First-principles data

Crystal & System & Theory & Remark & Result \\
\hline
body-centered cubic Mo(110) with one adsorbed Ti atom in each surface cell & 112 Å² surface cell & LAK + Boltzmann transport & the same calculation in r2SCAN missed its lab check & surface diffuseness 1 − p (0 = fully specular) 0.432; surface-scattering contribution to the resistivity–thickness product per surface, thick-film limit, averaged over current directions 4.71 μΩ cm nm; resistivity increase due to surface scattering times film thickness, per surface, for thick films carrying current along [001] 5.65 μΩ cm nm; resistivity increase due to surface scattering times film thickness, per surface, for thick films carrying current along [1-10] 3.76 μΩ cm nm; diffuse scattering cross section per defect 38.1 Å²; excess ρ·t over the clean surface for a normalized defect density of 1 nm⁻² 4.14 μΩ cm nm \\
MnP-type NiSi(010) with one adsorbed Si atom per cell & 114 Å² surface cell & PBEsol + Boltzmann transport & the same calculation in r2SCAN missed its lab check on pure metals & surface diffuseness 1 − p (0 = fully specular) 0.827; surface-scattering contribution to the resistivity–thickness product per surface, thick-film limit, averaged over current directions 17.98 μΩ cm nm; resistivity increase due to surface scattering times film thickness, per surface, for thick films carrying current along [100] 14.18 μΩ cm nm; resistivity increase due to surface scattering times film thickness, per surface, for thick films carrying current along [001] 21.79 μΩ cm nm; diffuse scattering cross section per defect 49.4 Å²; excess ρ·t over the clean surface for a normalized defect density of 1 nm⁻² 10.73 μΩ cm nm \\
O-adsorbed OsAl(110) surface in the CsCl structure, 1 O atom per cell & 102 Å² surface cell & LAK + Boltzmann transport & the same calculation in r2SCAN missed its lab check on pure metals; the bare face reconstructs in this cell & surface diffuseness 1 − p (0 = fully specular) 0.670; surface-scattering contribution to the resistivity–thickness product per surface, thick-film limit, averaged over current directions 7.42 μΩ cm nm; resistivity increase due to surface scattering times film thickness, per surface, for thick films carrying current along [001] 3.47 μΩ cm nm; resistivity increase due to surface scattering times film thickness, per surface, for thick films carrying current along [1-10] 11.38 μΩ cm nm; diffuse scattering cross section per defect 11.6 Å²; excess ρ·t over the clean surface for a normalized defect density of 1 nm⁻² 1.28 μΩ cm nm \\
fcc iridium (100) surface with 7.6 carbon atoms per square nanometer, deposited at random sites and annealed & mean of 2 samples, 118 Å² surface cell & r2SCAN + Boltzmann transport & this method missed its lab check & surface diffuseness 1 − p (0 = fully specular) 0.687; slope of film resistivity versus inverse thickness per surface, thick-film limit 5.09 μΩ cm nm \\